Cu2InGaO4 [Pmma], neutral Cu vacancy (site 2 of 2), 32-atom cell by DFT-r2SCAN → calculated largest E<sub>g</sub> near the Fermi energy 0.926 eV, calculated energy gap between occupied and unoccupied states 0.000 eV
ZnMgO<sub>2</sub> [#12], Mg<sub>Zn</sub><sup>0</sup>, 32 atoms per supercell by DFT-r2SCAN → calculated largest E<sub>g</sub> near the Fermi energy 2.890 eV, calculated energy gap between occupied and unoccupied states 2.890 eV [expt.: Mg0.5Zn0.5O (alloy): band gap 4.5 eV (film, metastable solid solution)]
MnO [#166] by LAK → calculated largest E<sub>g</sub> near the Fermi energy 2.106 eV, calculated energy gap between occupied and unoccupied states 2.106 eV [expt.: MnO (Fm-3m): band gap 3.7 eV]
Cd2AsPSe6, sheet by DFT-PBEsol → calculated largest E<sub>g</sub> near the Fermi energy 1.203 eV, calculated energy gap between occupied and unoccupied states 1.203 eV